At the PBE+SOC level, L12 Rh3Hf ((001)-plane biaxial strain: -3.6%) shows a density of states within about 0.2 eV of the Fermi level of 0.855 states/eV per atom and a mean Fermi velocity of 4.471 10⁵ m/s.